DFT results

| formula | symmetry | system | functional | remark | average electron effective mass [m_e] | measured |
|---|---|---|---|---|---|---|
| CTe2 | P42/mnm | at 2 GPa | HSE | doubtful | 0.45 | - |
| cubic BaZrO3 | - | -1% biaxial strain parallel to (110) | TM | - | 0.50 | - |
| Ge2MgSSe2 | P-3m1 | - | GGA-PBEsol | - | 0.15 | - |
| NiCo2HfO6 | R3 | +1.6% biaxial strain parallel to (0001) | GGA-PBEsol | - | 2.42 | - |
| LiCu7O4 | C2/m | - | GGA-PBEsol | - | 4.83 | - |
| Pb3GeSe4 | R-3m | - | r²SCAN | doubtful | 0.15 | - |
| PtZnC4N4 | P4_2/mcm | under an applied pressure of 3 GPa | SCAN+rVV10 | - | 1.62 | - |
| C2F3N | Cmc2_1 | under an applied pressure of 3 GPa | DFT-LDA | - | 2.34 | - |
| keatite (SiO2) | - | under uniaxial strain of -1.5% in the [110] direction | r²SCAN | - | 0.53 | SiO2 (amorphous): electron mass = 0.5 m_e (film, tunnelling effective mass, thermally grown thin oxide, Fowler-Nordheim tunnelling) |
| Na2GaH5 | P4/mmm | with the lattice vectors of Na2AlH5 | SCAN | - | 0.38 | - |
| CsNa2VO4 | I-42m | - | WC | - | 1.80 | - |
| Pb3O4 | Pbam | under uniaxial strain of +0.5% in the [100] direction | optB88-vdW | - | 0.61 | - |
| ordered MgHf0.5Zr0.5N2 | P2/m | +2% biaxial strain parallel to (001) | HSE | - | 0.37 | - |
| Mg6Te5Se | C2/m | - | LAK | doubtful | 0.23 | - |
| zinc-blende CdS | - | - | DFT-LDA | - | 0.11 | CdS (P63mc): electron mass = 0.21 m_e (average weighted mass) |
| C11H12FAtN4O3 | P1 | - | r²SCAN+D3(BJ) | doubtful: the cell isn't fully relaxed | 1.86 | - |